First-principles data

Q: What does r2SCAN give for a (100) slab of YSc₂InN₄ (space group I4/mmm) (4.6 Å thick)?
A: The electron affinity is 2.1 eV.

Task: estimate the HSE06 result for a (112̄0) slab of GaVC₂ (space group P6₃mc) (8.2 Å thick).
Answer: electron affinity 3.8 eV

Q: What does PBEsol give for an ultrathin sheet of WTe₂?
A: The electron affinity is 3.5 eV.

Task: estimate the PBE result for a (112̄0) slab of AgAlTe₂ (space group P3m1) (4.4 Å thick).
Answer: electron affinity 3.3 eV

Q: What does r2SCAN give for a (100) slab of SnHfO₄ (space group Cmmm) (6.8 Å thick)?
A: The electron affinity is 5.7 eV.

Q: What does PBE+D3(BJ) give for a (001) slab of SnGeO₄ (space group P4̄2₁m) (6.1 Å thick)?
A: The electron affinity is 6.4 eV.

Q: What does HSE06@PBE give for the (010) surface of Ga2Te3 (space group Cc) (6.4 Å film)?
A: The electron affinity is 4.2 eV.

Q: What does HSE06@PBE give for a (112̄0) slab of Cd₂HgS₂Se (space group P3m1) (8.6 Å thick)?
A: The electron affinity is 4.4 eV.

Q: What does PBE+D3 give for the (11-20) surface of Cd2SeTe (space group P3m1) (9.1 Å film)?
A: The electron affinity is 4.1 eV.

Q: What does HSE06 give for an ultrathin sheet of 3R-MoSSe (space group R3m) (thickness of 3 layers) (remark: doubtful)?
A: The electron affinity is 3.5 eV.

Q: What does PBEsol give for a (001) slab of Pb₃SSe₂ (space group Immm) (19.2 Å thick)?
A: The electron affinity is 4.3 eV.

Task: estimate the PBE+D3(BJ) result for an ultrathin sheet of claudetite (As₂O₃) (thickness of 2 layers).
Answer: electron affinity 2.0 eV